Calculated properties

r2SCAN run on cubic gallium antimonide (GaSb) (F-43m), Zn on Ga's site at the Ga core of the 30° Shockley partial, Burgers vector 1/6⟨112⟩, line along ⟨110⟩, glide plane (111), core structure: glide set, with its core atoms paired along the line, one defect per 17.3 Å of line finished: distance from Zn to its nearest atom (at the core, charge -1) = 2.65 Å, Löwdin charge of Zn (at the core, charge -1) = 1.15 e, distance of its best site from the core's centre (charge -1) = 3.7 Å, excess Voronoi volume of its best site in the clean core (charge -1) = 5.0 %